At the level of a mean-field microkinetic model on RPBE//rev-vdW-DF2 (worse than guessing on published processes), Ru growth on Ru(10-11) by thermal ALD, half-cycle A: Ru(dmbd)(CO)3, half-cycle B: HCOOH (doses: 10 Pa for 2 s then 100 Pa for 10 s, with 5 s purges, dmbd: 2,3-dimethylbutadiene) (remark: this model missed its lab check; the precursor already loosens a ligand as it lands; the model has no sink for the precursor's carbon, so any that stays limits growth) shows a lowest temperature of the ALD window (scanned from 50 to 400 °C) of 350 °C.
According to r²SCAN+rVV10, the ligand transfer F* + SiBr4 → Br* + SiFBr3, which hands Br to a top Zr atom (originally bonded to 6 F) on (-111) surface of β-ZrF4 (periodic surface cell, 1.80 nm² in area) has a Bader charge of the reacting Zr atom at the transition state of 2.83 e, a Bader charge of the reacting F atom at the transition state of -0.86 e, a Bader charge of the reacting Si atom at the transition state of 2.74 e and a Bader charge of the reacting Br atom at the transition state of -0.54 e.
According to HSE06 on r²SCAN geometries, the Ge vacancy at the 90° Shockley partial in Ge (germanium) in #227 (Burgers vector 1/6⟨112⟩, line along ⟨110⟩, glide plane (111), core structure: glide set, with the single-period reconstruction, one defect per 16.1 Å of line) (remark: the same calculation in r2SCAN missed its lab check in Si; an electronic state is unsure; may include the metastable core's own relaxation) has a binding energy to the dislocation (positive if they attract, Fermi level at mid-gap, charge -1 at the core and -2 in the bulk) of 2.05 eV, a binding energy to the dislocation (positive if they attract, charge 0) of 2.22 eV and a binding energy to the dislocation (positive if they attract, charge -1) of 2.09 eV.
According to HSE06 ΔSCF, an Al atom (bonded to 5 O at 1.73 to 2.01 Å; 3.6 Å from the defect's centre; 2.1 Å into the amorphous Al2O3 from the interface) at an O vacancy with added S (charge +6; 1.1 Å into the amorphous In3GaZn2O8 from the interface) in a stack of all-amorphous Al2O3-on-In3GaZn2O8 stack (remark: atoms' shifts narrowly missed their lab check; one small model of the interface; includes a wider rearrangement of the stack; an unsure alignment; atoms move off their sites; the passivant doesn't stay bonded at the defect; the frozen core made Al's shifts 12% off in test molecules) has a core-level Al 2p binding-energy shift (relative to the mean line inside the amorphous Al2O3 without the defect) of 2.35 eV.